DFT results

We ran ωB97M-V/SMD//B3LYP-D4 with 12 explicit outer waters on the aqueous half-reaction [Co(OH)(H2O)5]²⁺ + H⁺ + e⁻ ⇌ [Co(H2O)6]²⁺ (remark: the method's mean absolute error on like measurements is 0.19 V) and found that its standard potential E° vs. SHE is 1.92 V.
When the aqueous half-reaction [SnCl(H2O)5]³⁺ + 2 e⁻ ⇌ [SnCl(H2O)3]⁺ + 2 H2O is calculated with ωB97M-V/SMD//B3LYP-D4 with no outer waters and a literature proton hydration energy (remark: this method missed its lab check; the method's mean absolute error on like measurements is 0.49 V), the standard potential E° vs. SHE is 1.23 V.